Calculated properties

Within DFT-r2SCAN, K2Cd(SeO4)2·2H2O [P-1] is found to have an energy of formation of -1.24 eV per atom.
Within DFT-r2SCAN, TaLi4O4 [I4/m] is found to have a net moment of 0.00 μB per atom.
La2NiGeN [P21/m] was studied in DFT-r2SCAN, where its field gradient Vzz (Ni) equals -3.90 ×10²¹ V/m², its field gradient's asymmetry (Ni) equals 0.62, its quadrupole coupling size (Ni) equals 15.3 MHz, its highest NQR line (Ni) equals 8.10 MHz, its field gradient Vzz (Ge) equals -6.17 ×10²¹ V/m² and its field gradient's asymmetry (Ge) equals 0.38.
CuFrCl3 [C2/c] was studied in r2SCAN+rVV10 shifted to the HSE06 gap, where its refractive index at long wavelengths equals 1.83, its electronic permittivity equals 3.34, its refractive index at 589 nm equals 1.89, its birefringence at long wavelengths equals 0.118, its birefringence at 589 nm equals 0.154 and its onset of direct absorption at 1 per μm equals 2.73 eV.